DFT results

crystal & space group & case & theory & remark & ΔE_sub [eV] \\
\hline
PdTl2F6 & P-3m1 & In substituting for Tl, 1 in 6 & HSE06 & - & 0.50 \\
Hf2Nb2In & I4/mmm & Zn substituting for In, 1 in 5 & PBEsol & - & 0.20 \\
ordered Sn₀.₂₅Ge₀.₇₅ & P6̄m2 & Ga replacing Ge (Ga_Ge) (site 4 of 6), 1 in 36 & PBEsol & - & 0.15 \\
intermetallic Ca₃Cu₂ & P4/mbm & Zn replacing Cu (Zn_Cu), 1 in 12 & HSE06 & - & -0.26 \\
intermetallic Fe₇Co & I4/mmm & Pt replacing Fe (Pt_Fe) (site 1 of 3), 1 in 28 & BEEF-vdW & doubtful: it includes the strain energy of another functional's geometry & -0.42 \\
ordered Sn₀.₁₈₇₅Si₀.₈₁₂₅ & Pm & Bi replacing Sn (Bi_Sn) (site 2 of 3), 1 in 6 & r2SCAN-L & doubtful: it includes the strain energy of another functional's geometry & 1.06 \\
alpha′-InAg₃ & Pm3̄m & Sr replacing Ag (Sr_Ag), 1 in 24 & PET-OMat-S (machine-learned potential) & - & -0.16 \\
orthorhombic PtSi & - & Cu replacing Pt (Cu_Pt), 1 in 16 & PBEsol & - & 1.51 \\